Computed values

RhAl (Pm-3m, #221), cleavage along the (100) plane, stepped cut, 4.21 × 4.21 Å cell by PBEsol on rescaled r2SCAN geometries (remark: not checked against measurements; may be of another magnetic state) => relaxed work of separation (both faces together, for the lowest structure found in r2SCAN) 5.05 J/m²
β-Si3N4, magnesium interstitial by r2SCAN with HSE06 band edges (remark: a lower state may be missing) => zero phonon line (hole capture at charge +1) 4.31 eV, relaxation energy (hole capture at charge +1) 0.80 eV, mean phonon energy (hole capture at charge +1) 74 meV, lower bound on the Huang Rhys factor (hole capture at charge +1) 10.8, classical barrier to nonradiative capture (hole capture at charge +1) 3.83 eV, emission width at 300 K (hole capture at charge +1) 0.61 eV
Zr–Tl pair (neutral atoms, isolated), lowest-energy state found, ratio of the interatomic potential to the unscreened nuclear repulsion by scalar-relativistic r2SCAN (remark: not checked against measurements) => screening function (0.8 Å apart) 0.0124, screening function (0.9 Å apart) 0.00856, screening function (1 Å apart) 0.00599
cleavage of the Si–N bond of the silicon nitride cluster model Si(NH2)2F-NHSiH3 by H3PO4 in aqueous solution, no further explicit waters, etchant at 1 mol/L, associative path by r2SCAN-D4/SMD//B3LYP-D4 (remark: this method missed its lab check) => Gibbs energy of the reactant complex relative to the separated reactants (25 °C) -13.2 kJ/mol, Gibbs energy of the first transition state relative to the separated reactants (Si-O forms, 25 °C) -4.4 kJ/mol, Gibbs energy of the first intermediate relative to the separated reactants (adduct, 25 °C) -52.3 kJ/mol, Gibbs energy of the second transition state relative to the separated reactants (H transfer, 25 °C) -42.8 kJ/mol, Gibbs energy of the second intermediate relative to the separated reactants (adduct, 25 °C) -58.0 kJ/mol, Gibbs energy of the third transition state relative to the separated reactants (Si-N breaks, 25 °C) -24.8 kJ/mol
the aqueous cleavage of the Si-O bond of Si(CH3)2(OH)-OSiH3 (a cluster model of a low-k organosilicate) by water, 3 further explicit waters, in pure water, an alternative to the lowest path found, associative path by LC-ωPBE-D3(BJ)/SMD//B3LYP-D4 (remark: this method missed its lab check) => Gibbs energy barrier at 25 °C (largest rise from the reactants or any minimum reached first) 128.6 kJ/mol
reaction Sn(O)H(g) + e⁻ → SnO⁺(g) + H(g) + 2e⁻ by ωB97M-V//ωB97X-D3(BJ) (remark: not checked against measurements) => thermochemical threshold energy at 0 K 10.27 eV
antipolar orthorhombic (Pbca) HfO2 where Y occupies 6.25% of the cation sites and the O sublattice has 1.56% compensating and 1.56% uncompensated vacancies, relaxed lattice parameters and positions (zero stress), one Hf30Y2O62 SQS, no configurational averaging by GGA-PBEsol (remark: not checked against measurements) => calculated band gap (counting any defect levels) 1.4 eV
gaseous Mo(CO)4(SMe2), name: tetracarbonyl(dimethyl sulfide)molybdenum by ωB97M-V//ωB97X-D3(BJ) (remark: not checked against measurements; far from the other functionals) => adiabatic ionization energy 7.00 eV
clean Mo(110), reaction Mo(C6H6)2 → C12H11Mo* + H* (by C-H scission) at a full inhibitor layer of butanethiol (bound by BuSH → C4H9S* + ½ H2; 5.9 per nm²), less one molecule per cell,, 1.54 nm² periodic slab, gas held at 10 Pa by transition-state theory on rev-vdW-DF2//r2SCAN+rVV10 (remark: not checked against measurements; a spectator ligand has slipped on or left its metal; a structure isn't fully relaxed; with estimated vibrations) => log10 of the reaction probability per collision (250 °C) -29.9
hydroxylated α-Al2O3 substrate, (0001) face, bridging OH site density 15.3 nm⁻², reaction O-H* + Hf(NEtMe)4 → O-Hf(NEtMe)3* + HNEtMe (first ligand exchange), 1.37 nm² slab cell by r2SCAN+rVV10 (remark: this method missed its lab check on barriers) => activation barrier (from the adsorbed state) 0.48 eV, transition-state energy (relative to the separated reactants) -0.82 eV, reverse barrier (from the adsorbed products) 0.00 eV
H atom transfer from adsorbed CH3NH to the Al-terminated Al3Ta(110) surface, leaving CH2NH* by r2SCAN+rVV10//rev-vdW-DF2 (remark: not checked against measurements) => reaction energy (each species adsorbed separately) 1.30 eV
V_Ga–H complex near the a-HfO2/a-InGa3Zn2O8 interface, depth in a-InGa3Zn2O8 = 3.0 Å, relative to interface 1 by r²SCAN (remark: one site in one model; the glass itself may hold the carrier; the passivant doesn't stay bonded at the defect; includes a wider rearrangement of the stack; its depth differs with its charge; the same calculation in HSE06 missed its lab check) => transition level above valence band of amorphous InGa3Zn2O8 (+1/-2) 1.10 eV
aqueous conversion of [Y(C2H3O2)(H2O)6]²⁺ (dodecahedral, singlet, ligand bound by 2 carboxyl O) to [Y(C2H3O2)(H2O)7]²⁺ (square antiprismatic, singlet, ligand bound by 1 carboxyl O), balanced by liquid water; ligand, in any protonation state: acetate by PBE0-D3(BJ)/SMD//B3LYP-D4 with no outer waters (remark: not checked against measurements) => standard Gibbs energy change at 25 °C 3.6 kJ/mol
polar o-phase (Pca21) ZrO2 (011) film with 8 layers of metal ions and vacuum on both sides, c-axis polarization, substitution of 2 F for one O on both sides of the slab (3 per side, cell area 38 Å²) by one-shot HSE06 on r2SCAN+rVV10 orbitals and geometries (remark: not checked against measurements; includes the effect of the field from its faces' net charge) => excess energy per surface area (mean of both faces, relative to the crystal and free HF and H2O at 0 K) -0.682 J/m², energy relative to the bulk monoclinic (P21/c) phase and free HF and H2O at 0 K -138.9 meV per cation
polar orthorhombic (Pca21) ZrO2 with Al on 3.12% of the cation sites, Sc on 3.12% of the cation sites and compensating vacancies on 1.56% of the O sites, stress-free, one quasi-random Zr30AlScO63 cell, uniform polarization reversal through the tetragonal structure by HSE06 on r2SCAN+rVV10 geometries => calculated band gap (at the transition state) 5.1 eV
As in place of one Si atom 4.5 Å below the Si-terminated hexagonal MoSi2(10-11) surface by BEEF-vdW on rescaled rev-vdW-DF2 geometries (remark: the same calculation in rev-vdW-DF2 missed its lab check on pure metals) => substitution energy (As taken from gaseous AsH3 minus 3/2 H2, Si returned to solid Si) 0.28 eV
fluorinated β-Ga2O3(010) with 11.6×10¹⁴ F/cm², reaction Ga* + 3 F* + Al(CH3)3(g) → Ga vacancy + GaF2(CH3)(g) + AlF(CH3)2(g) at a top Ga atom (originally bonded to 3 F and 2 O), lateral cell area of 1.37 nm² by r2SCAN+rVV10 (remark: this method missed its lab check on which materials etch; the surface is metastable, as it has a lower form) => overall reaction energy per atom removed 3.36 eV
reaction AlH(iPr-amd)* → Al(iPr-amd)* + H* on Cu(111), iPr-amd: N,N'-diisopropylacetamidinate by harmonic transition-state theory on optB88-vdW//rev-vdW-DF2 (remark: the same calculation in rev-vdW-DF2 missed its lab check on barriers) => log10 of the forward rate constant in s⁻¹ (200 °C) 12.4, log10 of the forward rate constant in s⁻¹ (300 °C) 12.6, log10 of the forward rate constant in s⁻¹ (400 °C) 12.8, log10 of the backward rate constant in s⁻¹ (300 °C, per site at unit coverages) 11.8
gas-phase dissociative ionization e⁻ + C5Me5H → C5Me5⁺ + H + 2 e⁻, parent molecule: pentamethylcyclopentadiene by ωB97M-V//ωB97X-D3(BJ) => thermochemical threshold energy at 0 K 10.13 eV
rock-salt MgO Σ17 (223)[1-10] symmetric tilt grain boundary by r²SCAN (remark: not checked against measurements) => grain boundary energy 2.396 J/m², excess volume per area 0.49 Å
the reaction Ru(acac)* → Ru* + acac* on Ru(0001), acac: acetylacetonate by harmonic transition-state theory on rev-vdW-DF2 (remark: this method missed its lab check on barriers) => log10 of the forward rate constant in s⁻¹ (200 °C) 6.5, log10 of the forward rate constant in s⁻¹ (300 °C) 7.4, log10 of the forward rate constant in s⁻¹ (400 °C) 8.1, log10 of the backward rate constant in s⁻¹ (300 °C, per site at unit coverages) 7.1
production of OH⁻ plus AlCl by dissociative attachment of a free electron to vapor-phase AlCl(OH) by CCSD(T)//ωB97X-D3(BJ) (remark: not checked against measurements) => thermochemical threshold energy at 0 K 1.62 eV
the reaction Ti(CH3NCH2)(N(CH3)2)* → Ti(N(CH3)2)* + CH3NCH2* on N/Ti-terminated TiN(100) by harmonic transition-state theory on r2SCAN+rVV10//rev-vdW-DF2 (remark: the same calculation in rev-vdW-DF2 missed its lab check on barriers) => log10 of the forward rate constant in s⁻¹ (200 °C) -10.3, log10 of the forward rate constant in s⁻¹ (300 °C) -6.1, log10 of the forward rate constant in s⁻¹ (400 °C) -3.2, log10 of the backward rate constant in s⁻¹ (300 °C, per site at unit coverages) 12.8
4H-SiC, gallium atom occupying a silicon lattice site, 4H, hexagonal silicon site, -1 charge state, defect density 1e20 cm⁻³, electron-phonon scattering neglected, isotropic average by PBEsol (partly with r2SCAN force constants) + T-matrix and Boltzmann transport (remark: the same calculation in r2SCAN missed its lab check on dopants that give free carriers; the defect's scattering is probably a little low; from a small supercell, whose images affect the defect strongly) => lattice thermal conductivity at 300 K (free paths limited by boundaries to 20 nm) 25.3 W/(m K), lattice thermal conductivity at 300 K (free paths limited by boundaries to 100 nm) 54.9 W/(m K), lattice thermal conductivity at 300 K (free paths limited by boundaries to 1000 nm) 101 W/(m K)
Sn–Hg pair (neutral atoms, isolated), lowest-energy electronic solution found by scalar-relativistic r2SCAN => highest occupied orbital energy (0.9 Å apart) -6.93 eV, highest occupied orbital energy (1 Å apart) -7.01 eV, highest occupied orbital energy (1.1 Å apart) -6.12 eV, highest occupied orbital energy (1.2 Å apart) -5.29 eV, highest occupied orbital energy (1.3 Å apart) -5.28 eV, highest occupied orbital energy (1.4 Å apart) -5.75 eV
gas-phase reaction Y(EtCp)3 + H2O → Y(EtCp)2(OH) + EtCpH by r2SCAN-D4//PBE0-D3(BJ) (remark: not checked against measurements) => reaction enthalpy at 298 K 9.1 kJ/mol
Rh/Ir(2 ML)/Rh(111) with the overlayer pseudomorphic, single adatom by r2SCAN+rVV10 (remark: not checked against measurements; the program warned about an electronic state; the slab's magnetism may be an artefact; the added element's arrangement is assumed) => hopping diffusion barrier in the easiest direction 0.208 eV
wurtzite-structure ZnO with 4.17% of its cation sites occupied by Ca, σ = 0, monodomain, single SQS configuration, Zn46Ca2O48 by GGA-PBEsol (remark: not checked against measurements) => piezoelectric constant e33 1.29 C/m², piezoelectric constant e31 -0.63 C/m², piezoelectric constant e15 -0.48 C/m², piezoelectric constant e31,f of a clamped film -1.33 C/m²
CH3CO(ads) → CH3C(ads) + O(ads) on the W(110) surface by rev-vdW-DF2 (remark: this method missed its lab check) => activation barrier from the adsorbed reactant 0.16 eV
cation-terminated In0.5Ga0.5As(001)/Al2O3 heterostructure, Al atom (bonded to 4 O at 1.73 to 1.96 Å; 2.2 Å from the defect's centre; 1.7 Å into the amorphous Al2O3 from the interface) at an O vacancy (charge +2; 3.3 Å into the amorphous Al2O3 from the interface) in a stack by HSE06 ΔSCF (remark: atoms' shifts narrowly missed their lab check; one small model of the interface; the alloy is an ordered stand-in; the frozen core made Al's shifts 12% off in test molecules) => core-level Al 2p binding-energy shift (relative to the same atom without the defect) 0.99 eV
an O vacancy near the interface of amorphous Al2O3 on amorphous InGa3Zn2O8, 4.0 Å into the amorphous Al2O3 from interface 2, at a site bonded to 3 Al by HSE (remark: one site in one model) => net spin moment (charge state 0) 0.00 μB, shortest distance across the vacancy, Al-Al (charge state 0) 2.66 Å
RuSi(110) (Pm-3m, #221), Ru site 2.17 Å under the highest surface atom, optimized 1×1 slab, 16.5 Å thick, cut between layers with spacing d = 2.06 Å, Ru + Si termination at both top and bottom by r²SCAN => outward displacement from the bulk site -0.05 Å, lateral displacement from the bulk site 0.00 Å, Bader charge -0.83 e, shortest Ru-Si distance 2.469 Å